{"formula": "bare C54-TiSi2(001)", "case": "surface Si atom (bonded to 4 Ti and Si, and to Ru of the adsorbate; level with the adsorbate-free surface's top heavy atom) beside intact adsorbed RuCp2, coverage 0.64 per nm²", "xc": "PBEsol ΔSCF on r2SCAN+rVV10 geometries", "remark": "its lab check passed, but had no case like this; the thin slab distorts; the surface is metastable, as it has a lower form; partly dissociated, with a bond stretched by over 18%; a bond of the surface opens", "core-level Si 2p3/2 binding energy (from the Fermi level, calibrated to one measured line) [eV]": 99.21, "core-level Si 2p3/2 binding-energy shift (relative to the substrate's own line) [eV]": 0.05}
{"formula": "RhF6(ads) → RhF5(ads) + F(ads) on Rh(111) at a Zn precoverage of 15.9 nm⁻²", "case": "in-plane cell area 1.01 nm²", "xc": "r2SCAN+rVV10//rev-vdW-DF2", "remark": "the same calculation in rev-vdW-DF2 missed its lab check on clean surfaces' barriers; the slab's lower magnetic state isn't used; further bonds break past the saddle", "energy of the transition state relative to the gas-phase reactant [eV]": -5.99}
{"formula": "lead on the nitrogen site in freestanding monolayer h-BN", "xc": "rev-vdW-DF2", "remark": "depends on the cell's size; not checked against measurements", "formation energy when neutral (from fcc Pb and N2 gas) [eV]": 8.60}
{"formula": "Pt diffusion along the coincidence interface of Cu(111) with Si-terminated 3C-SiC(111)", "case": "matched at 13:9 surface cells, rotated by 13.9°, SiC strained by -1.4% and -1.4%", "xc": "DFT (r2SCAN)", "remark": "this method missed its lab check; an idealized interface", "activation energy including any defect formation (along [-101]) [eV]": 2.14, "activation energy including any defect formation (along [1-21]) [eV]": 2.14, "activation energy in the easiest direction minus the bulk's [eV]": -0.17, "activation energy in the easiest direction minus the bulk's, plus the segregation energy [eV]": -0.67}
{"formula": "C_O-H complex near the a-SiO2/a-InGaZnO4 interface", "case": "2.5 Å into the a-InGaZnO4 from interface 2", "xc": "hybrid DFT (HSE06)", "remark": "one site in one model; the glass itself may hold the carrier; the passivant doesn't stay bonded at the defect; includes a wider rearrangement of the stack; an unsure charge correction; its depth differs with its charge; this method missed its lab check", "transition level above valence band of amorphous InGaZnO4 (+7/+5) [eV]": 2.45, "transition level above valence band of amorphous InGaZnO4 (+5/-1) [eV]": 2.51}
{"formula": "OH-terminated amorphous InGaZnO4 (6.9 OH nm⁻²)", "case": "surface Ga atom (bonded to 4 O, and to O of the adsorbate; 1.1 Å below the adsorbate-free surface's top heavy atom) beside the adsorbed product of the step O-TiCl3* + H2O → O-TiCl2(OH)* + HCl (earlier: TiCl4 binds at O-H and loses Cl as HCl), surface concentration Γ = 0.86 nm⁻²", "xc": "HSE06 ΔSCF on r2SCAN+rVV10 geometries", "remark": "its lab check passed, but had no case like this; one small patch, and a learned potential made the glass; the surface is metastable, as it has a lower form; the product may have lower forms", "core-level Ga 2p3/2 binding-energy shift (relative to the substrate's own line) [eV]": 0.44}
{"formula": "ionization of [Zn(C2H6O7P2)(H2O)4] in water to its conjugate base [Zn(C2H5O7P2)(H2O)4]⁻ and H⁺", "case": "ligand, in any protonation state: 1-hydroxyethane-1,1-diphosphonate", "xc": "ωB97M-V/SMD//B3LYP-D4 with 12 explicit outer waters", "remark": "this method missed its lab check; the method's mean absolute error on like measurements is 1.6 log units", "pKa at 25 °C": 2.3, "standard Gibbs energy of reaction at 25 °C [kJ/mol]": 12.9}
{"formula": "gaseous CoH(PF3)4", "case": "10 Pa in 100 Pa of N2", "xc": "unimolecular rate theory on CCSD(T)//PBE0-D3(BJ)", "remark": "the same calculation in ωB97M-V missed its lab check on main-group rates", "log10 of an upper bound on the total one-step unimolecular decomposition rate in s⁻¹ (200 °C)": -2.4, "log10 of an upper bound on the total one-step unimolecular decomposition rate in s⁻¹ (300 °C)": 1.6}